Formula & Case & Theory & Remark & Result \\
\hline
Ru(0001) surface covered by disordered RuO$_{2}$ with 3.8 OH/nm² (Ru native-oxide model) & bis(ethylcyclopentadienyl)ruthenium adsorbed on a full inhibitor layer of pyridine (bound by pyridine → pyridine*; 1.9 per nm²), less one molecule per cell,, simulation cell cross-section 1.57 nm² & r2SCAN+rVV10 & one patch of a glass that a learned potential made & shortest distance from the molecule's H to the surface's O 2.27 angstrom; vertical distance of the precursor's Ru above the undisturbed layer's highest heavy atom -1.3 angstrom; sum of the Bader net atomic charges over the adsorbed molecule 0.06 e \\
amorphous HfO2 with 6.7 OH per nm² & reaction O-H* + Si3H8 → O-SiH2(SiH3)* + SiH4, 1.19 nm² cell & HSE06-D3(BJ)//r2SCAN+rVV10 & not checked against measurements; one patch of a glass that a learned potential made & energy change of reaction from isolated reactants to adsorbed products -1.72 eV; energy of the separated products relative to the separated reactants -1.14 eV; energy required to desorb the gaseous product 0.59 eV \\
clean (100)-oriented TiN surface & reaction 2 PC4H10O3* → PC4H10O2* + PC4H9O3* + HO* at a full inhibitor layer of butylphosphonic acid (bound by BuPO3H2 → PC4H10O3* + ½ H2; 5.6 per nm²), simulation cell cross-section 1.78 nm² & transition-state theory on optB88-vdW//r2SCAN+rVV10 & r2SCAN+rVV10 missed its lab check on layers' densities and losses; faster ways of decomposing weren't searched; other bonds change too; the product can fall back, so it assumes a further step that takes 1 s; the products may lie far above their lowest places; with estimated vibrations & log10 of the site-normalised net rate (s⁻¹) at 150 °C, parallel reactions not considered -29.1; log10 of the site-normalised net rate (s⁻¹) at 250 °C, parallel reactions not considered -23.5; log10 of the site-normalised net rate (s⁻¹) at 350 °C, parallel reactions not considered -19.8; log10 of the site-normalised net rate (s⁻¹) at 450 °C, parallel reactions not considered -17.1 \\
bare Cu(111) & reaction [C6H6N]* + TiI4 → I* + [C6H6N]TiI3 at a full inhibitor layer of aniline (bound by aniline → C6H6N* + ½ H2; 5.4 per nm²), 1.48 nm² cell, gas at 10 Pa & transition-state theory on rev-vdW-DF2//r2SCAN+rVV10 & not checked against measurements; a lower path may exist; from a constrained structure, not a true saddle; the final products' energy is unknown; with estimated vibrations & log10 of the site-normalised net rate (s⁻¹) at 250 °C, parallel reactions not considered -58.5; log10 of the site-normalised net rate (s⁻¹) at 400 °C, parallel reactions not considered -45.6; log10 of the site-normalised net rate (s⁻¹) at 550 °C, parallel reactions not considered -37.4 \\
a-Al$_{2}$O$_{3}$ slab with 7.2 surface OH per nm² & reaction O-H* + InMe3 → O-InMe2* + CH4 (InMe3 = trimethylindium) at a full inhibitor layer of (dimethylamino)trimethylsilane (bound by SiMe3(NMe2) + H* → SiC3H9* + C2H7N; 2.7 per nm²), simulation cell cross-section 1.11 nm² & ωB97M-V//r2SCAN+rVV10 & not checked against measurements; from a constrained structure, not a true saddle; one patch of a glass that a learned potential made; the slab has a lower form & TS energy relative to separated reactants 0.22 eV; activation barrier from the adsorbed state 0.93 eV; transition-state energy difference between the inhibited and uninhibited surfaces (inhibited − uninhibited, each at its best site) 0.99 eV \\
pristine Ru(0001) & tris(acetylacetonato)ruthenium adsorbed on a full inhibitor layer of (dimethylamino)trimethylsilane (bound by SiMe3(NMe2) → SiC5H14N* + ½ H2; 1.9 per nm²), supercell area 1.57 nm², p$_{gas}$ = 10 Pa & transition-state theory on r2SCAN+rVV10 & not checked against measurements; with estimated vibrations & log10(equilibrium coverage) of the molecularly adsorbed species at 250 °C, as a fraction of sites and with reactions neglected -7.8 \\
pristine W(110) & Mo(CO)6 adsorbed on a full inhibitor layer of benzenethiol (bound by PhSH → C6H5S* + ½ H2; 2.0 per nm²), less one molecule per cell,, supercell area 1.48 nm², p$_{gas}$ = 10 Pa & transition-state theory on optB88-vdW//r2SCAN+rVV10 & not checked against measurements; the adsorbed molecule has taken so much charge that it has all but reacted; with estimated vibrations & log10(equilibrium coverage) of the molecularly adsorbed species at 250 °C, as a fraction of sites and with reactions neglected 0.0 \\
β-Si3N4(0001) with 6.0 OH and 6.0 NH per nm², carrying the product of O-H* + Mo(C6H6)2 → O-Mo(C6H6)(C6H6·H)* & reaction Mo(C6H6)(C6H6·H)* + H2 → Mo(C6H6·H)(H2)* + C6H6 (with the co-reactant's H-H bond parted), supercell area 1.50 nm², p$_{gas}$ = 10 Pa & transition-state theory on rev-vdW-DF2//r2SCAN+rVV10 & not checked against measurements; a lower path may exist; a structure isn't fully relaxed; its electronic state is in doubt; the saddle may be that of another motion; the slab has a lower form & Arrhenius E$_{a}$ of the reaction from the adsorbed state at 250 °C 0.99 eV; log10 of the first-order rate constant for reaction of the adsorbed species, in s⁻¹, at 250 °C 2.7; log10(k$_{rev}$/s⁻¹) at 250 °C 3.5; lg of the reactive collision probability at the surface at 250 °C -10.2 \\
Si(100)-(2×1) surface with one NH$_{2}$ and one H per dimer and all NH$_{2}$ groups aligned on one side of the row & reaction Mo(CO)6 → Mo(CO)5* + CO, simulation cell cross-section 1.18 nm² & optB88-vdW//r2SCAN+rVV10 & r2SCAN+rVV10 missed its lab check on barriers & activation barrier from the adsorbed state 1.32 eV; TS energy relative to separated reactants 0.70 eV \\
pristine Mo(110) & MoF6 adsorbed on a full inhibitor layer of acetylacetone (enol) (bound by Hacac → C5H7O2* + ½ H2; 3.3 per nm²), simulation cell cross-section 1.54 nm² & transition-state theory on rev-vdW-DF2//r2SCAN+rVV10 & not checked against measurements; each molecule is taken to wait as the bound ion; the adsorbed precursor is ionized, so this holds only at about one per cell; with estimated vibrations & Arrhenius E$_{a}$ for molecular desorption at 400 °C 1.24 eV; log10 of the molecular desorption rate constant in s⁻¹ at 250 °C 3.4; log10 of the molecular desorption rate constant in s⁻¹ at 400 °C 6.1; log10 of the molecular desorption rate constant in s⁻¹ at 550 °C 7.7 \\
methylated amorphous SiO2 (a model of SiOCH), with 2.8 Si-CH3 and 1.4 OH per nm², carrying the product of O-H* + Mo(C6H6)2 → O-Mo(C6H6)(C6H6·H)* & H2 adsorbed, simulation cell cross-section 1.45 nm² & transition-state theory on ωB97M-V//r2SCAN+rVV10 & not checked against measurements; one patch of a glass that a learned potential made; the slab may have a lower form & log10 of the molecular desorption rate constant in s⁻¹ at 150 °C 12.7; log10 of the molecular desorption rate constant in s⁻¹ at 250 °C 12.7; log10 of the molecular desorption rate constant in s⁻¹ at 350 °C 12.6; log10 of the molecular desorption rate constant in s⁻¹ at 450 °C 12.6 \\
θ-TaN(0001) (full NH layer at the lattice positions of the next N) & reaction Mo(CO)6 → Mo(CO)5* + CO, supercell area 0.89 nm², p$_{gas}$ = 10 Pa & transition-state theory on r2SCAN+rVV10 & not checked against measurements; a product has no bond to the surface, and might desorb; a structure isn't fully relaxed & k$_{B}$ T² d ln k$_{des}$/dT for the gaseous product at 250 °C 0.13 eV; log10 of the product desorption prefactor in s⁻¹ (250 °C) 13.9; log10 k in s⁻¹ for the product desorption step at 250 °C 12.6 \\
amorphous WO$_{3}$ with an OH density of 4.1 nm⁻², as a model of native W oxide & bis(ethylbenzene)molybdenum adsorbed, simulation cell cross-section 1.46 nm² & r2SCAN+rVV10 & not checked against measurements; an electron probably moves on adsorption; one patch of a glass that a learned potential made; the adsorbed molecule is an ion & energy of molecular adsorption, with negative values meaning bound -1.76 eV \\
hydroxylated rutile SnO$_{2}$(110) carrying 4.7 terminal OH per nm² and 4.7 bridging OH per nm² & reaction O-H* + Ru(dmbd)(CO)3 → O-Ru(CO)3(dmbd·H)* (Ru(dmbd)(CO)3 = tricarbonyl(2,3-dimethylbutadiene)ruthenium), supercell area 1.29 nm², p$_{gas}$ = 10 Pa & transition-state theory on optB88-vdW//r2SCAN+rVV10 & r2SCAN+rVV10 missed its lab check on sticking probabilities; other bonds change too; sensitive to the slab's thickness; the product can fall back, so it assumes a further step that takes 1 s; the saddle may be that of another motion; with estimated vibrations & log10 of the site-normalised net rate (s⁻¹) at 150 °C, parallel reactions not considered -9.2; log10 of the site-normalised net rate (s⁻¹) at 250 °C, parallel reactions not considered -10.3; log10 of the site-normalised net rate (s⁻¹) at 350 °C, parallel reactions not considered -11.0; log10 of the site-normalised net rate (s⁻¹) at 450 °C, parallel reactions not considered -11.5 \\